DFT results

## orthorhombic Fe2MnGa (Cmcm)
r2SCAN results
calculated band gap: 0.0 eV